- rhombohedral Ca$_2$AlTaO$_6$ in R$\bar{3}$, #148: r2SCAN meta-GGA (remark: without LO-TO splitting) ω$_{max}$(Γ) 869 cm^-1
- trigonal Ag$_2$ZrF$_6$ in P$\bar{3}$1m, #162: r²SCAN+D3(BJ)-ATM (remark: without LO-TO splitting) ω$_{max}$(Γ) 587 cm^-1
- SnCdS2 in R-3m, on the lattice of SnHgS2: r2SCAN meta-GGA (remark: without LO-TO splitting) ω$_{max}$(Γ) 333 cm^-1
- rhombohedral Ti$_2$W$_3$ in R$\bar{3}$m, #166: DFT (PBEsol) (remark: without LO-TO splitting) ω$_{max}$(Γ) 275 cm^-1
- tetragonal CaAl$_2$S$_4$ in I422, #97: r2SCAN meta-GGA (remark: without LO-TO splitting) ω$_{max}$(Γ) 521 cm^-1
- TaNi in P4/nmm, +1.5% biaxial strain in the (001) plane, other dimensions held: HSE06 hybrid DFT (remark: without LO-TO splitting) ω$_{max}$(Γ) 222 cm^-1
- monoclinic ordered BCl$_{1.5}$I$_{1.5}$ in Pm, #6: r²SCAN+D3(BJ) (remark: without LO-TO splitting) ω$_{max}$(Γ) 919 cm^-1
- orthorhombic Rb$_3$Br$_2$Cl in Cmcm, #63: SevenNet-l3i5 (machine-learned potential) (remark: without LO-TO splitting) ω$_{max}$(Γ) 105 cm^-1
- MgZnHg4Se4Te2 in Cm, at 2 GPa: DFT (PBEsol) (remark: without LO-TO splitting) ω$_{max}$(Γ) 282 cm^-1
- ZnIn2 in I4/mcm: DFT (PBEsol) (remark: without LO-TO splitting) ω$_{max}$(Γ) 160 cm^-1
- GaAl5NAs5 in P3m1: DFT (PBEsol) (remark: without LO-TO splitting) ω$_{max}$(Γ) 700 cm^-1
- tetragonal ordered TiIn$_{0.5}$Ga$_{0.5}$ in P4/mmm, #123: PET-OMat-S (machine-learned potential) (remark: without LO-TO splitting) ω$_{max}$(Γ) 250 cm^-1
- Ta2Ti3Mn in R-3m: r2SCAN meta-GGA (remark: without LO-TO splitting) ω$_{max}$(Γ) 362 cm^-1
- MgCd3SSe3 in R3m, +2% biaxial strain in the (0001) plane: PET-OMat-S (machine-learned potential) (remark: without LO-TO splitting) ω$_{max}$(Γ) 286 cm^-1
- trigonal Pb$_2$SnSTe$_2$ in P3m1, #156, +1.6% biaxial strain in (0001), no Poisson relaxation: DFT (PBEsol) (remark: without LO-TO splitting) ω$_{max}$(Γ) 168 cm^-1
- monoclinic Pb$_5$Se$_7$ in C2/m, #12, using the Sn$_5$Se$_7$ cell parameters: DFT (PBEsol) (remark: without LO-TO splitting) ω$_{max}$(Γ) 170 cm^-1